| formula | symmetry | system | functional | remark | result | experimental value |
|---|---|---|---|---|---|---|
| (11-20)-oriented trigonal PbSiGe2 surface | P3m1, No. 156 | 8.3 Å film | DFT-PBEsol | - | ionization potential 4.65 eV | - |
| Cd2SSe | P3m1 | neutral Se-on-S antisite (site 1 of 2), 32-atom cell | DFT-PBEsol | - | mean outward shift of the defect site's first shell of neighbours 0.078 Å; largest shift of a host atom 0.091 Å | - |
| (0 0 1)-oriented monoclinic BaNi2As2 surface | C2/m, No. 12 | 7.8 Å film | DFT-PBEsol | - | work function 4.09 eV | - |
| alumotantite (AlTaO4) | - | tungsten substitutional on tantalum, 1 in 8 | DFT-r2SCAN | - | calculated widest gap near the Fermi level 2.693 eV; calculated gap between filled and empty levels 0.368 eV | - |
| Ba2AgSb | Fm-3m | - | DFT-r2SCAN | - | lattice constant a 8.330 Å | - |
| Pt3SSe5 | Cm | Sb substituting for Se (site 5 of 5), 1 in 15 | r2SCAN+D3(BJ) | doubtful: the average over energy may be far from the value at the Fermi level itself, and can even change the other way | density of states within about 0.4 eV of the Fermi level 0.198 states/eV per atom | - |
| tetragonal Hf2SnGeO8 | I-4m2, No. 119 | - | MACE-MPA-0+D3(BJ) (machine-learned potential) | - | volume 12.5 Å³ per atom | - |
| (0 0 1)-oriented orthorhombic AuGa surface | Pnma, No. 62 | 6.3 Å film | DFT-PBE | doubtful: it includes the strain energy of another functional's geometry | surface energy 0.77 J/m² | - |
| (11-20)-oriented rhombohedral AuGaAl surface | R-3m, No. 166 | 4.3 Å film | DFT-PBEsol | - | calculated band gap 0.00 eV | - |
| Hf2Zr2Se4Te3S | - | free-standing 2D crystal | DFT-PBE | doubtful | ionization potential 5.13 eV | - |
| ScNbAlGaSb2 | Cm | - | MACE-MPA-0 (machine-learned potential) | - | bulk modulus 88 GPa | - |
| orthorhombic Nb2WMoO8 | Pmmm, No. 47 | - | DFT-PBEsol | - | lattice constant a 2.789 Å; lattice constant b 6.962 Å; lattice constant c 6.985 Å | - |
| monoclinic InGa2AlO6 | Cm, No. 8 | neutral oxygen vacancy (next to 1 Ga and 2 In), 30-atom cell | DFT-PBEsol | - | mean outward shift of the defect site's first shell of neighbours -0.235 Å; largest shift of a host atom 0.376 Å | - |
| monoclinic In2Al2SiO8 | C2/m, No. 12 | - | SevenNet-0 (machine-learned potential) | - | bulk modulus 146 GPa | - |
| (1 1 0)-oriented zircon-type BNbO4 surface | - | 8.7 Å film | SevenNet-l3i5 (machine-learned potential) | - | surface energy 1.33 J/m² | - |
| trigonal PdCoNi | P3m1, No. 156 | - | DFT-PBE | - | net magnetic moment 0.93 μB per atom | - |
| (11-20)-oriented rhombohedral SnPbSTe surface | R3m, No. 160 | 11.0 Å film | HSEsol | - | electron affinity 3.98 eV | - |
| ZnSiN2 | R3m | (11-20) surface, 7.6 Å film | DFT (LDA) | - | mean distance to the nearest neighbour 1.749 Å; distance between the film's outermost nuclei 6.740 Å; shortest distance between two atoms 1.629 Å | - |
| β-HgS | F-43m | (110) surface, 12.5 Å film | r2SCAN+rVV10 | doubtful: it includes the strain energy of another functional's geometry | surface energy 0.33 J/m² | - |
| ZrTa7C8 | P2/m | N substituting for C (site 1 of 4), 6.25% N | DFT-r2SCAN | - | density of states within about 0.4 eV of the Fermi level 0.284 states/eV per atom | - |
| TaNb3V2C6 | C2/m | - | DFT-PBEsol | - | density of states within about 0.4 eV of the Fermi level 0.424 states/eV per atom; shear modulus (Hill average) 212.1 GPa; Young's modulus (Hill average) 520.6 GPa | - |
| orthorhombic Na2CuO2 | Immm, No. 71 | - | DFT-PBE | - | volume 13.5 Å³ per atom | - |
| (11-20)-oriented trigonal Cd2SeTe surface | P3m1, No. 156 | 9.1 Å film | DFT-PBE | - | surface energy 0.17 J/m² | - |
| hexagonal Be3La2As4 | P-6m2, No. 187 | - | DFT-PBEsol | doubtful: it includes the strain energy of another functional's geometry | formation energy -0.49 eV per atom | - |
| CoFe | - | (110) slab, about 8 Å thick, with Ti for the outermost Fe | DFT-PBE | - | density of states within about 0.2 eV of the Fermi level 0.685 states/eV per atom; spin polarisation near the Fermi level -20.49 %; largest spin moment on one atom 2.738 μB | - |
| HfZr2TiN4 | P2/m | S substituting for N (next to 2 Hf, 1 Ti and 3 Zr), 25% S | DFT-r2SCAN | - | lattice constant a 5.722 Å; lattice constant b 3.300 Å; lattice constant c 5.743 Å; mean distance from the doped site to its 6 nearest neighbours 2.524 Å; change in volume per atom 13.63 % | - |
| SrSO3 | P21/m | (010) surface, 13.1 Å film | HSE06@PBE | - | calculated band gap 5.43 eV | - |
| KSnAs | - | (10-10) film, about 7 Å thick, with Sb for the outermost As | PBE0@PBE | - | electron affinity 2.56 eV | - |
| tetragonal HfZrO4 | P-4m2, No. 115 | neutral hafnium self-interstitial, 24-atom cell | DFT-PBEsol | - | largest shift of a host atom 2.420 Å | - |
| (11-20)-oriented trigonal InGaP2 surface | P3m1, No. 156 | 6.0 Å film | DFT-HSE06 | - | calculated smallest direct gap 2.111 eV | bulk Ga0.5In0.5P (alloy, F-43m): band gap 1.85 eV (direct) |
| rhombohedral CdZnS2 | R3m, No. 160 | gallium substitutional on zinc (site 2 of 2), 1 in 8 | DFT-r2SCAN | - | lattice constant a 3.993 Å; lattice constant c 39.41 Å; mean distance from the doped site to its 4 nearest neighbours 2.434 Å; change in volume per atom 1.347 % | - |
| trigonal W4Se7Te | P3m1, No. 156 | neutral tungsten vacancy (site 1 of 4), 36-atom cell, from the pure elements | SevenNet-l3i5 (machine-learned potential) | doubtful: it includes the strain energy of another functional's geometry | formation energy 1.88 eV | - |